Calculated properties

Rb<sub>2</sub>ReCl<sub>6</sub> [Fm-3m, cubic]; r²SCAN (remark: not the ground state); largest local magnetic moment (spin contribution) 2.065 μB
Ba<sub>3</sub>ZrFe<sub>2</sub>O<sub>9</sub> [P-3m1, trigonal], Ca-for-Ba substitution (Ca<sub>Ba</sub>) (site 2 of 2), 1 in every 9 substituted; MS1 (remark: doubtful: the cells may differ in a second way, such as a distortion that only some of them made, so their differences needn't come from the stated change); largest local magnetic moment (spin contribution) 3.924 μB
TiMo<sub>3</sub>Se<sub>4</sub>Te<sub>4</sub> [P3m1, trigonal], neutral vacant Mo site (Va<sub>Mo</sub>) (site 2 of 3), supercell of 36 atoms; LDA; largest local magnetic moment (spin contribution) 0.000 μB
Na<sub>3</sub>Li<sub>3</sub>Zn<sub>2</sub>NiO<sub>6</sub> [P31m, trigonal]; HSE06; largest local magnetic moment (spin contribution) 1.649 μB
GdNbO<sub>4</sub> (gadolinium orthoniobate) [C2/c, monoclinic], (010) surface plane, 5.5 Å thin film; HSE06; largest local magnetic moment (spin contribution) 6.909 μB
SrNiF<sub>4</sub>, slab cut parallel to the (010) plane, thickness t ≈ 7 Å (ordered-cell indices); HSE12s (remark: not the ground state); largest local magnetic moment (spin contribution) 1.824 μB
ilmenite-type sodium manganese trichloride; r²SCAN+rVV10; largest local magnetic moment (spin contribution) 4.562 μB; element-resolved orbital moment for the most magnetic element 0.001 μB
MnPd<sub>2</sub>Ga, slab cut parallel to the (100) plane, ~8 Å thick ({110} of the parent tetragonal lattice), outermost Ga replaced by Al; PBEsol; largest local magnetic moment (spin contribution) 4.211 μB
Zn<sub>2</sub>V<sub>3</sub>O<sub>8</sub> [C2/m, monoclinic]; r²SCAN+D3(BJ)-ATM; largest local magnetic moment (spin contribution) 1.007 μB
Mn₂CrSrF₈ [Cmmm], (100) surface, thickness t = 7.0 Å; HSE06 (remark: not the ground state); largest local magnetic moment (spin contribution) 4.395 μB
Pd<sub>3</sub>NiS<sub>4</sub> [P4<sub>2</sub>/m, tetragonal], neutral vacant Ni site (Va<sub>Ni</sub>), supercell of 32 atoms; M11; largest local magnetic moment (spin contribution) 0.000 μB
Ba2SrCaS4 [P2/m], As substituting for S (next to 3 Ba, 1 Ca and 2 Sr), 1 in 16; BEEF-vdW (remark: doubtful: differences from other cells or methods may come from unequal k-meshes, smearings or other settings); largest local magnetic moment (spin contribution) 0.319 μB
Cs8LiNi11S16 [Amm2]; BLYP+U (remark: doubtful); largest local magnetic moment (spin contribution) 0.053 μB
Na2ZnFeF6 [Amm2]; HSE06; largest local magnetic moment (spin contribution) 3.728 μB
TmVO<sub>4</sub> (thulium orthovanadate) [I4<sub>1</sub>/a, tetragonal], (001) surface plane, 5.5 Å thin film; PBEsol; largest local magnetic moment (spin contribution) 1.802 μB
SrMoF<sub>6</sub> [P312, trigonal]; r²SCAN+D3(BJ)-ATM; largest local magnetic moment (spin contribution) 1.281 μB
(010)-oriented CoTiRhSe<sub>4</sub> surface [Cm, monoclinic], 7.0 Å thin film; r²SCAN; largest local magnetic moment (spin contribution) 2.004 μB
AgCrP<sub>2</sub>S<sub>6</sub> (silver chromium thiophosphate) [P2/c, monoclinic], freestanding sheet, 2L; r²SCAN+rVV10 (remark: not the ground state); largest local magnetic moment (spin contribution) 2.885 μB
(10-10)-oriented gamma-manganese monoselenide surface, 10.8 Å thin film; HSE06 (remark: not the ground state); largest local magnetic moment (spin contribution) 4.558 μB
Bi<sub>4</sub>V<sub>2</sub>O<sub>11</sub> [P-1, triclinic], W-for-vanadium substitution (W<sub>V</sub>), 1 in every 4 substituted; r²SCAN (remark: doubtful: differences from other cells or methods may come from unequal k-meshes, smearings or other settings); largest local magnetic moment (spin contribution) 0.686 μB
Al<sub>3</sub>P<sub>2</sub>Sb [Imm2, orthorhombic], neutral vacant P site (Va<sub>P</sub>), supercell of 54 atoms; HSE06; largest local magnetic moment (spin contribution) 0.093 μB
CsHgBiF6 [P312], neutral F vacancy, 27-atom cell; HSE06 (remark: doubtful: the result may have an error that comes from the set-up or the analysis); largest local magnetic moment (spin contribution) 0.244 μB
L12 FePd<sub>3</sub>; PBEsol; largest local magnetic moment (spin contribution) 3.328 μB; vs experimental value: ordered moment 2.73 μB (Cu3Au type, for Fe, 300 K, neutron diffraction and magnetization)
K<sub>6</sub>Fe<sub>2</sub>O<sub>5</sub> [Cm, monoclinic]; r²SCAN; largest local magnetic moment (spin contribution) 3.275 μB